{"compound": "Co solute at the Σ3 (112)[1-10] STGB in fcc Ir", "system": "solute swapped for an Ir atom 0.5 Å from the plane of the boundary, one per 0.72 nm² of boundary area", "method": "r²SCAN", "remark": "this method missed its lab check", "E_seg vs. substitutional solute in bulk Ir (E_seg < 0: segregation favored) [eV]": 0.13}
{"compound": "Ni at the coincidence interface of Ir(111) with Si-terminated 3C-SiC(111)", "system": "one solute atom per 0.77 nm², matched at 4:3 surface cells, rotated by 30°, SiC strained by 1.9% and 1.9%", "method": "RPBE", "remark": "not checked against measurements; an idealized interface, with no sites tried inside the SiC", "energy change on moving the solute from a substitutional site in bulk Ir to the most stable segregation site [eV]": -0.30}
{"compound": "interfacial Ta in the Ir(111)/Si3N4(0001) coincidence interface (beta polymorph of Si3N4)", "system": "most open Ir site substituted (one solute per 1.60 nm²), 25:3 commensurate cells, misorientation 30°, Si3N4 strains 3.2% and 3.2%", "method": "r²SCAN", "remark": "not checked against measurements; an idealized interface, with no sites tried inside the Si3N4", "E_seg vs. substitutional solute in bulk Ir (E_seg < 0: segregation favored) [eV]": 0.12}
{"compound": "W at the Ir(111)/α-Al2O3(0001) coincidence interface with Al-terminated α-Al2O3", "system": "one solute atom per 0.77 nm², with Al2O3 strained -1.1% and -1.1% to fit a 3:1 surface-cell match at 30° rotation", "method": "RPBE", "remark": "not checked against measurements; an idealized interface, with no sites tried inside the Al2O3; the cell's two interfaces act on each other across the thin layer", "energy change on moving the solute from a substitutional site in bulk Ir to the most stable segregation site [eV]": -0.36}
{"compound": "Pd segregant at the O-terminated Ir(111)/SiO2(0001) coincidence interface (SiO2 as α-quartz)", "system": "one solute atom per 0.83 nm², with SiO2 strained -0.4% and -0.4% to fit a 13:4 surface-cell match at 13.9° rotation", "method": "r²SCAN", "remark": "not checked against measurements; an idealized interface, with no sites tried inside the SiO2; the partner has distorted", "energy change on moving the solute from a substitutional site in bulk Ir to the most stable segregation site [eV]": -0.92}
{"compound": "Sn segregant at the N-terminated Ir(111)/TiN(111) coincidence interface", "system": "substituting at the Ir site of greatest compression, areal density one solute per 1.02 nm², 16:13 cell matching, rotation angle 13.9°, TiN in-plane strains of 0.8% and 0.8%", "method": "r²SCAN", "remark": "not checked against measurements; an idealized interface, with no sites tried inside the TiN", "E_seg vs. substitutional solute in bulk Ir (E_seg < 0: segregation favored) [eV]": -0.51}